Calculated properties

Formula, Symmetry, Case, Theory, Remark, Result
Ti6SnSb2, P-62m, -, LDA, doubtful: it includes the strain energy of another functional's geometry, enthalpy of formation -0.41 eV atom⁻¹
InGa5N3As3, "P3m1, No. 156", "Si substituting for N (Si_N) (site 1 of 3), 1 in 12", r2SCAN+rVV10, -, energy of substitution 1.45 eV
SrCa2Al, -, "(110) slab, about 8 Å thick (on the ordered crystal's own axes), with La for the outermost Ca", PBEsol, -, nearest-neighbor distance averaged over all atoms 3.250 Å; thickness excluding van der Waals radii 5.778 Å; nearest-neighbour distance from a substitution site to the rest of the slab 3.157 Å
Ca2Rh, Fm-3m, "Pt substituting for Rh, 1 in 16", r2SCAN, -, unit-cell parameter a 6.884 Å; mean dopant-site bond length (CN = 8) 3.010 Å; volume change per atom 0.213 %